Simulation summary

- Ag23PbHgO4(PO4)7 (space group P1), (1-11) face: DFT-r2SCAN specific surface energy 0.49 J/m²
- Sc3Pt (space group P63/mmc), (30-31) face: DFT-r2SCAN (remark: perhaps lowered by a distortion) specific surface energy 1.28 J/m²
- LiSn4Se8 (space group F-43m), (111) face: DFT-r2SCAN specific surface energy 0.19 J/m²
- CsSc2Si2Te2 (space group P-3m1), (0001) face: DFT-r2SCAN specific surface energy 0.38 J/m²
- half-Heusler HfRuSb, (331) face: DFT-r2SCAN specific surface energy 1.57 J/m²
- PbSnP4N8 (space group Cm), (100) surface: r2SCAN+rVV10 (remark: may be polar) specific surface energy 1.50 J/m²
- ThTiN2 (space group Pmmn), (102) face: DFT-r2SCAN specific surface energy 1.45 J/m²
- CsY2Te3 (space group P-3m1), (01-13) face: r2SCAN+rVV10 specific surface energy 0.48 J/m²
- Na3As (space group P63/mmc), (21-30) face: r2SCAN+rVV10 specific surface energy 0.52 J/m²
- PdRuSbTe3 (space group P21), (001) face: r2SCAN+rVV10 specific surface energy 0.73 J/m²
- Nd2WO6 (space group I41/acd), (116) face: DFT-r2SCAN specific surface energy 0.73 J/m²
- Cu3HfTa3O12 (space group R3c), (10-11) face: DFT-r2SCAN specific surface energy 0.87 J/m²